Q: What does r²SCAN+U give for LiPuBr5 (space group C2/c, monoclinic)?
A: The site moments (Pu) is 4.05 μB.

Q: What does r²SCAN+rVV10 give for K3Pu3SnSe8 (space group R-3m, rhombohedral)?
A: The site moments (Pu) is 4.74 μB and the site moments (Sn) is 0.03 μB.

Task: estimate the r²SCAN+rVV10 result for K2CePuS4 (space group P2/m, monoclinic).
Answer: site moments (Ce) 0.99 μB

Task: estimate the r2SCAN result for Mg5NiPd4 (space group P4/mmm, tetragonal).
Answer: site moments (Ni) 0.25 μB

Task: estimate the r2SCAN result for TiNi3Pt4 (space group I4/mmm, tetragonal).
Answer: site moments (Ti) -0.10 μB and site moments (Pt) 0.19 μB

Q: What does r2SCAN give for Li6AgBr8 (space group Fm-3m, cubic)?
A: The site moments (Ag) is 0.29 μB.

Task: estimate the r2SCAN result for Na3Mg2NpO6 (space group C2/m).
Answer: site moments (Np) 1.83 μB

Task: estimate the r2SCAN result for V6WCr5 (space group Cmmm, orthorhombic).
Answer: site moments (W) 0.24 μB

Q: What does r²SCAN+U give for Ba2CuZnCr2F14 (space group C2/c, monoclinic)?
A: The site moments (Cu) is -0.80 μB and the site moments (Cr) is 2.39 μB.

Q: What does r2SCAN give for Hf2Co5AlB2 (space group P4/mbm, tetragonal)?
A: The site moments (Hf) is -0.08 μB and the site moments (B) is -0.04 μB.

Task: estimate the r²SCAN+rVV10 result for Fr2CuCrSe4 (space group Fddd, orthorhombic).
Answer: site moments (Cu) -0.15 μB, site moments (Cr) 1.61 μB and site moments (Se) -0.09 μB

Q: What does r2SCAN give for Np2AsN2 (space group P-3m1, trigonal)?
A: The site moments (Np) is 2.41 μB, the site moments (As) is -0.32 μB and the site moments (N) is -0.23 μB.

Task: estimate the r2SCAN result for HfMnCu4 (space group F-43m).
Answer: site moments (Hf) -0.11 μB, site moments (Mn) 4.07 μB and site moments (Cu) 0.03 μB

Task: estimate the r²SCAN+U result for KCoFe(PO4)2 (space group P21/c).
Answer: site moments (Co) -2.60 μB and site moments (Fe) 3.94 μB

Task: estimate the r²SCAN+U+rVV10 result for RuVCl6 (space group P31m, trigonal).
Answer: site moments (Ru) -0.76 μB and site moments (V) 1.81 μB

Q: What does r²SCAN+U+rVV10 give for FeICl5 (space group C2/c, monoclinic)?
A: The site moments (Fe) is 3.85 μB and the site moments (I) is -0.31 μB.

Task: estimate the r2SCAN result for LaY5In3 (space group P6_3/mcm, hexagonal).
Answer: site moments (La) 0.47 μB and site moments (In) -0.05 μB

Q: What does r²SCAN+rVV10 give for Co(BC4N4)2·2H2O (space group C2, monoclinic)?
A: The site moments (Co) is 2.59 μB.

Task: estimate the r2SCAN result for RbNiVS3 (space group P2_1/m, monoclinic).
Answer: site moments (Ni) -0.91 μB and site moments (V) 1.40 μB

Q: What does r²SCAN+rVV10 give for Mn3VSe8 (space group R-3m, rhombohedral)?
A: The site moments (Mn) is 3.31 μB and the site moments (V) is 1.45 μB.

Q: What does r2SCAN give for La15FeGe9 (space group P6_3mc, hexagonal)?
A: The site moments (Fe) is 0.06 μB.

Q: What does r2SCAN give for Hf2CoNi (space group Fm-3m, cubic)?
A: The site moments (Hf) is -0.15 μB, the site moments (Co) is 1.39 μB and the site moments (Ni) is -0.33 μB.

Task: estimate the r²SCAN+rVV10 result for Cs2Ce2CrSe6 (space group C2/m, monoclinic).
Answer: site moments (Ce) 0.61 μB and site moments (Cr) 2.97 μB

Q: What does r2SCAN give for FrAm(PO4)2 (space group C2/m, monoclinic)?
A: The site moments (Am) is 4.15 μB.